First-principles data

HfNbS4 in P-3m1
functional: rVV10
remark: without LO-TO splitting
highest Γ-point phonon frequency: 359 1/cm

CaRhFeAsP in No. 44
functional: PET-OMat-S (machine-learned potential)
remark: without LO-TO splitting
highest Γ-point phonon frequency: 377 1/cm

Ru6Ga5Sn in Cmmm
functional: PET-OMat-S (machine-learned potential)
remark: without LO-TO splitting
highest Γ-point phonon frequency: 240 1/cm

HfCoAl5 in No. 123
functional: PET-OMat-S (machine-learned potential)
remark: without LO-TO splitting
highest Γ-point phonon frequency: 384 1/cm

HfTiCo2Ge4 in P4mm
functional: HSE06
remark: without LO-TO splitting
highest Γ-point phonon frequency: 329 1/cm

K2SBr3F3 in No. 42
functional: SevenNet-0 (machine-learned potential)
remark: doubtful: it relaxed to a cell whose proportions differ from the given one's by over 8%; without LO-TO splitting
highest Γ-point phonon frequency: 509 1/cm

CrFe4Rh in F-43m
functional: SevenNet-0 (machine-learned potential)
remark: without LO-TO splitting
highest Γ-point phonon frequency: 467 1/cm

EuPtAs2 in No. 63
functional: PET-OMat-S (machine-learned potential)
remark: without LO-TO splitting
highest Γ-point phonon frequency: 213 1/cm

HfSn3O8 in No. 65, -2.25% biaxial strain in the (100) plane, other dimensions held
functional: PBEsol
remark: without LO-TO splitting
highest Γ-point phonon frequency: 817 1/cm

Mg2RhAl in No. 194
functional: PBEsol
remark: without LO-TO splitting
highest Γ-point phonon frequency: 345 1/cm

Pt5Zn3 in No. 166
functional: MACE-MPA-0 (machine-learned potential)
remark: without LO-TO splitting
highest Γ-point phonon frequency: 194 1/cm

Sr2Sc2O5 in No. 123
functional: SevenNet-l3i5+D3(BJ) (machine-learned potential)
remark: without LO-TO splitting
highest Γ-point phonon frequency: 736 1/cm